formula  symmetry  system  functional  remark  surface energy σ [J m⁻²]  experiment
hexagonal intermetallic La3IrPd2Sn3  P-62m  (10-10) surface plane, 13.1 Å film  r²SCAN  -  1.1  -
monoclinic rubidium silver mercury selenide RbAgHgSe2  C2/m  (010) surface plane, 8.8 Å film  LDA  doubtful: it includes the strain energy of another functional's geometry  0.4  -
alpha-Cr  -  (311) surface plane, 6.4 Å film  MACE-MPA-0 (machine-learned potential)  -  3.7  Cr (bcc, Im-3m): mean surface energy = 2.2 J/m²
rhombohedral intermetallic Ta6V7  R-3m  (10-11) surface plane, 4.3 Å film  r2SCAN+SOC  doubtful: it includes the strain energy of another functional's geometry  3.0  -
La2AgCu  P4/mmm  (110) surface, 13.1 Å film  r²SCAN  -  0.8  -
V5WRu4  P4/mmm  (110) surface, 8.5 Å film  LDA  doubtful: it includes the strain energy of another functional's geometry  3.1  -
Zr3Au  P4/mmm  (110) surface, 4.5 Å film  HSE06  doubtful: it includes the strain energy of another functional's geometry  1.6  -
TaPt  P4/mmm  (110) surface, 5.9 Å film  LDA  doubtful: it includes the strain energy of another functional's geometry  3.2  -
Sc4Rh2NiGa  R-3m  (10-10) surface, 5.2 Å film  GGA-PBEsol  -  1.7  -
monoclinic barium zinc phosphide BaZnP  C2/m  (110) surface plane, 11.7 Å film  PET-MAD-S 1.6 (machine-learned potential)  -  0.8  -
InAl2As3  Pmn21  (100) surface, 8.2 Å film  PET-OMAD-S (machine-learned potential)  -  0.7  -
IrPd2Sn4  R-3m  (11-20) surface, 10.5 Å film  r2SCAN+SOC  doubtful: it includes the strain energy of another functional's geometry  1.0  -
hexagonal intermetallic Ba3Sr  P-6m2  (11-20) surface plane, 6.4 Å film  r²SCAN  -  0.3  -
tetragonal BaGeP2  I-42d  (110) surface plane, 15.2 Å film  GGA-PBEsol  -  0.5  -
tetragonal intermetallic Ir3Ni  P4/mmm  (110) surface plane, 3.8 Å film  HISS  doubtful: it includes the strain energy of another functional's geometry  3.4  -
cubic intermetallic Zr2MoRh  Fm-3m  (110) surface plane, 4.6 Å film  r²SCAN  -  2.0  -
orthorhombic intermetallic Y6Zn5Al  Cmmm  (010) surface plane, 15.0 Å film  optPBE-vdW  doubtful: it includes the strain energy of another functional's geometry  1.1  -
hexagonal intermetallic LaPtPdIn  P6_3mc  (10-10) surface plane, 12.0 Å film  r²SCAN  -  1.4  -
Hf2CrN3  Immm  (001) surface, 9.2 Å film  GGA-PBEsol  -  2.9  -
tetragonal intermetallic SrLa4Pt4  I4/m  (100) surface plane, 14.3 Å film  r²SCAN  -  0.7  -
tetragonal Hg2SSe  I-42d  (110) surface plane, 6.4 Å film  r²SCAN  -  0.2  -
FeRh2Al8  Immm  (001) surface, 10.7 Å film  MACE-MPA-0 (machine-learned potential)  not the ground state  1.5  -
L12 YPd3  Pm-3m  (111) surface, 4.7 Å film  MS1  doubtful: it includes the strain energy of another functional's geometry  1.4  -
tetragonal intermetallic Fe4CoPt3  I4/mmm  (100) surface plane, 3.8 Å film  HSE06  doubtful: it includes the strain energy of another functional's geometry  1.9  -